When monoclinic K₆Si₂O₇ [P2₁/c, No. 14] is calculated with r2SCAN meta-GGA (remark: doubtful), the direction-averaged hole mass mh (harmonic mean) is 7.452 m_0.

When monoclinic Ge₄S₂SeTe [Pm, No. 6] (+2% biaxial strain in the (001) plane, other dimensions held) is calculated with rSCAN, the direction-averaged hole mass mh (harmonic mean) is 0.811 m_0.

We ran rev-vdW-DF2 on orthorhombic W₃MoS₈ [Pmm2, No. 25] and found that its direction-averaged hole mass mh (harmonic mean) is 0.645 m_0.

We ran r2SCAN meta-GGA on triclinic Hf₃ZrO₈ [P1, No. 1] (+0.75% biaxial strain in the (001) plane) and found that its direction-averaged hole mass mh (harmonic mean) is 1.833 m_0, its strain energy per atom is 1.647 meV per atom and its mean in-plane normal stress in the tension-positive convention is 3.500 GPa.

When tetragonal CsKMgTe₂ [P-4m2, No. 115] is calculated with DFT-LDA, the direction-averaged hole mass mh (harmonic mean) is 1.086 m_0.

We ran DFT-LDA on trigonal CdMgSSe [P3m1, No. 156] (+1% uniaxial strain along [1-100]) and found that its direction-averaged hole mass mh (harmonic mean) is 0.380 m_0, its strain energy per atom is 0.350 meV per atom and its stress along the uniaxial loading direction (positive for tension) is 0.460 GPa.

We ran revPBE on Mg4SnSiO8 [P3m1] and found that its direction-averaged hole mass mh (harmonic mean) is 3.354 m_0.

We ran PW91 on Hf2SnO6 [P-3m1] and found that its direction-averaged hole mass mh (harmonic mean) is 0.985 m_0.

When monoclinic HfO₂ [P2₁/c, No. 14] (+2.4% biaxial strain in the (001) plane, other dimensions held) is calculated with GGA-PBEsol (remark: doubtful), the direction-averaged hole mass mh (harmonic mean) is 2.304 m_0 and the strain energy per atom is 20.86 meV per atom.

We ran GGA-PBE on monoclinic HfSnTe₂Se₂ [C2, No. 5] (remark: doubtful) and found that its direction-averaged hole mass mh (harmonic mean) is 0.734 m_0.

When tetragonal SnZnO₂ [P4mm, No. 99] (at 1.5 GPa) is calculated with optB88-vdW+U (remark: doubtful), the direction-averaged hole mass mh (harmonic mean) is 1.060 m_0.

When ScCu2InO4 [C2/m] (+1.5% uniaxial strain along [001]) is calculated with r2SCAN meta-GGA (remark: doubtful), the direction-averaged hole mass mh (harmonic mean) is 3.756 m_0.